XeF2 on Ir(111) precovered with 0.25 ML O in fcc sites, (2×2) cell, associative (non-dissociative) adsorption at 0.98 nm⁻² by r2SCAN+rVV10 (remark: at best metastable, as a reacted form is lower in r2SCAN+rVV10) -> d_min(Xe_ads-Ir_surf) 3.36 Å, largest adsorption-induced change in Xe-F bond length 0.012 Å